Task: estimate the r2SCAN meta-GGA result for IrB3 [P63/mmc].
Answer: states at Fermi level with spin-orbit coupling 0.41 per eV per atom and cohesive energy with spin-orbit coupling 6.26 eV/atom